We ran r2SCAN on orthorhombic calcium palladium arsenide (Ca2Pd2As) (space group Immm) and found that its elastic tensor component C44 is 16.5 GPa, its elastic tensor component C55 is 13.0 GPa and its elastic tensor component C66 is 51.1 GPa.
We ran r²SCAN+rVV10 on C4H8CuN2O6 (space group P21/c) and found that its elastic tensor component C44 is 15.1 GPa, its elastic tensor component C55 is 5.0 GPa, its elastic tensor component C66 is 3.4 GPa, its elastic tensor component C15 is 3.9 GPa, its elastic tensor component C25 is 1.0 GPa and its elastic tensor component C35 is 4.9 GPa.
When monoclinic barium copper nitride (Ba6CuN2) (space group C2/m) is calculated with r²SCAN+rVV10, the elastic tensor component C46 is -1.9 GPa.
When triclinic strontium cobalt tungstate (space group P-1) is calculated with r²SCAN+U, the elastic tensor component C11 is 213 GPa, the elastic tensor component C12 is 131 GPa, the elastic tensor component C13 is 99.5 GPa, the elastic tensor component C22 is 217 GPa, the elastic tensor component C23 is 103 GPa and the elastic tensor component C33 is 253 GPa.
When triclinic Fe5Sb(PO4)6 (space group P1) is calculated with r²SCAN+U, the elastic tensor component C45 is -8.2 GPa, the elastic tensor component C46 is -1.4 GPa and the elastic tensor component C56 is 4.7 GPa.
We ran r2SCAN on tetragonal intermetallic TiTa2Al (space group P4/mmm) (remark: elastically unstable) and found that its elastic tensor component C11 is 166 GPa, its elastic tensor component C12 is 221 GPa, its elastic tensor component C13 is 103 GPa, its elastic tensor component C33 is 275 GPa, its elastic tensor component C44 is 84.6 GPa and its elastic tensor component C66 is 133 GPa.
When ScMg2Ag3 (space group P4/mmm) is calculated with r2SCAN, the elastic tensor component C11 is 88.2 GPa, the elastic tensor component C12 is 56.5 GPa, the elastic tensor component C13 is 73.4 GPa, the elastic tensor component C33 is 86.1 GPa, the elastic tensor component C44 is 49.7 GPa and the elastic tensor component C66 is 52.4 GPa.
When triclinic Y6CrGe2S14 (space group P1) is calculated with r2SCAN, the elastic tensor component C44 is 36.5 GPa, the elastic tensor component C55 is 43.8 GPa, the elastic tensor component C66 is 42.7 GPa, the elastic tensor component C14 is -1.1 GPa, the elastic tensor component C15 is -2.5 GPa and the elastic tensor component C16 is 0.0 GPa.
We ran r²SCAN+rVV10 on trigonal bismuth monosulfide (space group P-3m1) and found that its elastic tensor component C11 is 87.0 GPa, its elastic tensor component C12 is 33.2 GPa, its elastic tensor component C13 is 25.1 GPa, its elastic tensor component C33 is 30.8 GPa, its elastic tensor component C44 is 19.1 GPa and its elastic tensor component C14 is 10.2 GPa.
When Fe4Ru8Ga3Ge (space group R-3m) is calculated with r2SCAN, the elastic tensor component C11 is 418 GPa, the elastic tensor component C12 is 160 GPa, the elastic tensor component C13 is 144 GPa, the elastic tensor component C33 is 418 GPa, the elastic tensor component C44 is 112 GPa and the elastic tensor component C14 is 28.2 GPa.
When orthorhombic La2SiAs (space group Cmcm) is calculated with r²SCAN+rVV10, the elastic tensor component C44 is 22.6 GPa, the elastic tensor component C55 is 78.1 GPa and the elastic tensor component C66 is 32.3 GPa.
When Sc4GaGeN (space group Cmcm) is calculated with r2SCAN, the elastic tensor component C11 is 210 GPa, the elastic tensor component C12 is 43.0 GPa, the elastic tensor component C13 is 57.5 GPa, the elastic tensor component C22 is 195 GPa, the elastic tensor component C23 is 42.7 GPa and the elastic tensor component C33 is 210 GPa.
When triclinic CH6CaN2O10Re2 (space group P-1) is calculated with r²SCAN+rVV10, the elastic tensor component C44 is 15.3 GPa, the elastic tensor component C55 is 14.1 GPa, the elastic tensor component C66 is 13.4 GPa, the elastic tensor component C14 is 3.5 GPa, the elastic tensor component C15 is 3.4 GPa and the elastic tensor component C16 is 4.0 GPa.
We ran r²SCAN+U on orthorhombic calcium molybdenum oxide (CaMo2O4) (space group Pnma) and found that its elastic tensor component C44 is 81.5 GPa, its elastic tensor component C55 is 60.8 GPa and its elastic tensor component C66 is 61.3 GPa.
We ran r²SCAN+rVV10 on tetragonal C10H6Cl6HgN2 (space group P-4b2) and found that its elastic tensor component C11 is 19.5 GPa, its elastic tensor component C12 is 13.6 GPa, its elastic tensor component C13 is 9.2 GPa, its elastic tensor component C33 is 23.5 GPa, its elastic tensor component C44 is 1.2 GPa and its elastic tensor component C66 is 11.0 GPa.
We ran r2SCAN on monoclinic bismuth vanadate (space group C2/c) (remark: elastically unstable) and found that its elastic tensor component C46 is -4.1 GPa.
We ran r²SCAN+rVV10 on triclinic C12H7BrN2O2S (space group P-1) and found that its elastic tensor component C44 is 7.6 GPa, its elastic tensor component C55 is 6.1 GPa, its elastic tensor component C66 is 6.4 GPa, its elastic tensor component C14 is -1.3 GPa, its elastic tensor component C15 is -2.4 GPa and its elastic tensor component C16 is 3.7 GPa.
When monoclinic strontium gallium arsenide (Sr3Ga2As4) (space group C2/m) is calculated with r²SCAN+rVV10 (remark: elastically unstable), the elastic tensor component C11 is 68.2 GPa, the elastic tensor component C12 is 29.3 GPa, the elastic tensor component C13 is 20.2 GPa, the elastic tensor component C22 is 95.5 GPa, the elastic tensor component C23 is 11.4 GPa and the elastic tensor component C33 is 82.3 GPa.
We ran r2SCAN on orthorhombic intermetallic TiCoNiRh (space group Pmmm) and found that its elastic tensor component C44 is 135 GPa, its elastic tensor component C55 is 158 GPa and its elastic tensor component C66 is 126 GPa.
When Y4SeS2 (space group R-3m) is calculated with r2SCAN, the elastic tensor component C11 is 139 GPa, the elastic tensor component C12 is 30.3 GPa, the elastic tensor component C13 is 57.0 GPa, the elastic tensor component C33 is 127 GPa, the elastic tensor component C44 is 44.8 GPa and the elastic tensor component C14 is 22.1 GPa.
We ran r2SCAN on orthorhombic lanthanum gallium germanide (La4Ga3Ge) (space group Pmm2) and found that its elastic tensor component C11 is 98.0 GPa, its elastic tensor component C12 is 30.1 GPa, its elastic tensor component C13 is 26.5 GPa, its elastic tensor component C22 is 95.8 GPa, its elastic tensor component C23 is 37.0 GPa and its elastic tensor component C33 is 95.1 GPa.
When Sc2Ir3Ga (space group P-3m1) is calculated with r2SCAN, the elastic tensor component C11 is 334 GPa, the elastic tensor component C12 is 133 GPa, the elastic tensor component C13 is 130 GPa, the elastic tensor component C33 is 342 GPa, the elastic tensor component C44 is 93.8 GPa and the elastic tensor component C14 is 7.8 GPa.
When tetragonal intermetallic YPt6Zn (space group P4/mmm) is calculated with r2SCAN, the elastic tensor component C11 is 272 GPa, the elastic tensor component C12 is 171 GPa, the elastic tensor component C13 is 174 GPa, the elastic tensor component C33 is 280 GPa, the elastic tensor component C44 is 94.0 GPa and the elastic tensor component C66 is 81.9 GPa.
When ScNbO4 (space group I41/a) is calculated with r2SCAN (remark: elastically unstable), the elastic tensor component C11 is 345 GPa, the elastic tensor component C12 is 141 GPa, the elastic tensor component C13 is 74.7 GPa, the elastic tensor component C33 is 247 GPa, the elastic tensor component C44 is 20.3 GPa and the elastic tensor component C66 is -5.4 GPa.